DFT results

The Ta–Al complex (Ta_Hf–Al_Zr) in ordered Hf0.5Zr0.5O2 [Pc, No. 7] (ordered alloy, lowest-energy configuration for each charge state) was studied in HSE06 (remark: not checked against measurements), where its relaxation volume (charge -1, Fermi level at the valence band top) equals -5.1 Å³ and its relaxation volume (charge -1, Fermi level at the conduction band bottom) equals -6.9 Å³.

Within HSE06, the Cd–Cd complex (Cd_Ga–Cd_Ga) in wurtzite gallium(III) nitride (most favourable atomic arrangement for each defect charge) (remark: not checked against measurements) is found to have a relaxation volume (charge 0) of 16.8 Å³, a slope of the formation energy with tensile biaxial strain in the (001) plane (charge 0) of -322 meV/%, a slope of the formation energy with tensile strain under uniaxial stress along [100] (charge 0, minimum over orientations) of -123 meV/% and a slope of the formation energy with tensile strain under uniaxial stress along [100] (charge 0, maximum over orientations) of -83 meV/%.

The H–Hf complex (H_i–Hf_Al) in theta-aluminium oxide (most favourable atomic arrangement for each defect charge) was studied in DD-r2SCAN (remark: the pair may not be bound; not checked against measurements), where its relaxation volume (charge +2, Fermi level at the valence band top) equals 14.5 Å³, its relaxation volume (charge +2, Fermi level at the conduction band bottom) equals 29.0 Å³, its slope of the formation energy with tensile biaxial strain in the (001) plane (charge +2, Fermi level at the valence band top) equals -313 meV/% and its slope of the formation energy with tensile strain under uniaxial stress along [100] (charge +2, Fermi level at the valence band top) equals -82 meV/%.

Within r2SCAN, F migration by the interstitial mechanism in WC [P-6m2] (on the way F takes a site of C and pushes that atom out, at the highest saddle for diffusion in three dimensions, F next to 4 W and 3 C, host C displaced off the lattice sites) (remark: rough, from a coarse k-mesh) is found to have a relaxation volume of 10.6 Å³.